Calculated properties

A neutral vacancy on the N sublattice (V_N) (site 3 of 3) in trigonal Zr6CN5 in P-3m1, No. 164 (supercell size: 36 atoms, reference: pure elements) was studied in DFT (PBEsol) (remark: doubtful), where its defect formation energy equals 3.4 eV.
A neutral P-on-In antisite (next to 3 P and 1 Sb) in In2PSb in R3m (28-atom cell, from the pure elements) was studied in WC (remark: doubtful: it includes the strain energy of another functional's geometry), where its defect formation energy equals 2.1 eV.
A neutral H interstitial in Ti5SiN8 in I-4 (28-atom cell, from the pure elements) was studied in LAK (remark: doubtful: it includes the strain energy of another functional's geometry), where its defect formation energy equals 0.5 eV.
Within PW91, a neutral O vacancy (site 1 of 4) in LiCu3Al4O8 in C2 (32-atom cell, from the pure elements) (remark: doubtful: it includes the strain energy of another functional's geometry) is found to have a defect formation energy of 3.9 eV.
Within DFT (PBEsol), a neutral vacancy on the P sublattice (V_P) (site 2 of 3) in monoclinic AlIn4P3Sb2 in Cm, No. 8 (supercell size: 30 atoms, reference: pure elements) is found to have a defect formation energy of 2.4 eV.
Within SevenNet-0 (machine-learned potential), a neutral H interstitial in Sn3GeO8 in Immm (24-atom cell, from the pure elements) is found to have a defect formation energy of 0.4 eV.
A neutral Se-on-Zn antisite in MgZnSe2 in P3m1 (under -0.8% of biaxial strain in the (0001) plane, 36-atom cell, from the pure elements) was studied in PBE+D3(BJ) (remark: doubtful: it includes the strain energy of another functional's geometry), where its defect formation energy equals 3.1 eV.
A neutral vacancy on the Cd sublattice (V_Cd) (site 1 of 2) in rhombohedral MgCd3Se4 in R-3m, No. 166 (supercell size: 32 atoms, reference: pure elements) was studied in SevenNet-l3i5 (machine-learned potential), where its defect formation energy equals 1.9 eV.